DFT results

Sc8S (P-62m) by BEEF-vdW => density of states within about 0.4 eV of the Fermi level 1.214 states/eV per atom
rhombohedral AlGaPdLa (R3m, No. 160) by r2SCAN => density of states within about 0.4 eV of the Fermi level 0.645 states/eV per atom
MgAl2Se4 (P-42m), P substituting for Se, 1 in 16 by HSE06 => computed widest gap near the Fermi level 1.750 eV, computed gap between filled and empty levels 1.750 eV, net spin moment of the cell 1 μB, largest spin moment on one atom 0.466 μB
monoclinic NiCoRu<sub>6</sub>Mo<sub>4</sub> (Cm, No. 8) by r2SCAN+rVV10 (remark: doubtful: it includes the strain energy of another functional's geometry) => formation energy 0.2 eV per atom
rock-salt YN (Fm-3m, No. 225) by HSE06 => computed widest gap near the Fermi level 1.113 eV, computed gap between filled and empty levels 1.113 eV [expt.: band gap 1.5 eV]
MgIn2VO6 (R3), neutral In vacancy (site 2 of 2), 40-atom cell by r2SCAN => net spin moment of the cell 1 μB, largest spin moment on one atom 0.803 μB
orthorhombic CaSr<sub>5</sub> (Pmmn, No. 59) by HISS => computed band gap 0.0 eV
orthorhombic Zn<sub>5</sub>Pt<sub>5</sub>La<sub>2</sub> (Pmmm, No. 47), neutral La vacancy (next to 10 Pt and 8 Zn), 24-atom cell by AM05 => density of states within about 0.4 eV of the Fermi level 0.422 states/eV per atom
Ba2YO3F (P4/nmm) by BLYP => volume 20 Å³ per atom
WC-type TaN, Ti substituting for Ta, 1 in 18 by PBEsol => substitution energy -0.6 eV
cubic AlCuNiTi(110) surface (F-43m, No. 216), 8.3 Å film by r2SCAN => density of states within about 0.2 eV of the Fermi level 0.613 states/eV per atom
CoAl3 (P42/mnm), neutral Al-on-Co antisite, 32-atom cell by HSE06 => density of states within about 0.4 eV of the Fermi level 0.282 states/eV per atom
tetragonal MgLiBN<sub>2</sub>(100) surface (I-4m2, No. 119), 7.6 Å film by revTPSS => electron affinity 2.0 eV
monoclinic Rh<sub>2</sub>As<sub>2</sub>TeSe (P2<sub>1</sub>, No. 4) by r2SCAN => mean electron effective mass 0.40 electron masses
orthorhombic Mo<sub>5</sub>Ti<sub>4</sub> (Fmmm, No. 69) by r2SCAN => formation energy -0.1 eV per atom
tetragonal CuAu<sub>2</sub>Ta(110) surface (P4mm, No. 99), 4.1 Å film by r2SCAN+SOC => density of states within about 0.2 eV of the Fermi level 0.745 states/eV per atom
NiAs-type AlAs (P6<sub>3</sub>/mmc, No. 194), Zn substituting for Al, 1 in 18 by PBEsol => density of states within about 0.4 eV of the Fermi level 0.260 states/eV per atom
monoclinic AlIn<sub>6</sub>As<sub>2</sub>Sb<sub>5</sub> (Cm, No. 8), neutral In vacancy (site 3 of 6), 42-atom cell by r2SCAN => mean outward shift of the defect site's first shell of neighbours -0.448 Å, largest shift of a host atom 0.469 Å
cubic AuBa<sub>2</sub>(001) surface (Fd-3m, No. 227), 9.9 Å film by r2SCAN => surface energy 0.4 J/m²
Pd2PtB2 (C2) by MS-B86bl => density of states within about 0.4 eV of the Fermi level 0.154 states/eV per atom, energy of mixing from Pt3B2 and Pd3B2 in the R-3c structure -15.26 meV/atom
BiRh<sub>6</sub>Mg<sub>5</sub>, thin (010)-oriented layer, about 13 Å thick ({110} on the underlying cubic axes) by HSE06 => computed band gap 0.0 eV
tetragonal VRb<sub>2</sub>F<sub>2</sub>Br<sub>4</sub>(101) surface (I4/mmm, No. 139), 11.6 Å film by PBEsol => net magnetic moment 0.1 μB per atom
rhombohedral Pd<sub>2</sub>Se<sub>3</sub> (R-3c, No. 167), neutral Se antisite on the Pd site, 30-atom cell, Se-rich by rev-vdW-DF2 (remark: doubtful: it includes the strain energy of another functional's geometry) => formation energy 1.4 eV
monoclinic Pd<sub>2</sub>Ca<sub>5</sub> (C2/c, No. 15) by PET-OMAD-S (machine-learned potential) => formation energy -0.5 eV per atom